Calculated properties

With r2SCAN, we obtain for F substituting for B in AlB2-type ScB2 [P6/mmm] (1 in 16) a DOS near EF (about ±0.4 eV) of 0.266 states/eV per atom. Calculations on a neutral yttrium monovacancy in cubic La-Y-Ru compound LaYRu4 [F-43m] (24-atom cell) with r2SCAN yield a DOS near EF (about ±0.4 eV) of 1.217 states/eV per atom. Calculations on substitutional hafnium on the zirconium site (next to 12 Cr and 4 Zr) in trigonal Zr-Cr-Al compound Zr3Cr8Al [P3m1] (1 in 9) with r²SCAN-L yield a DOS near EF (about ±0.4 eV) of 1.015 states/eV per atom. Calculations on TcSi [P213] with HSE06 yield a DOS near EF (about ±0.4 eV) of 0.492 states/eV per atom.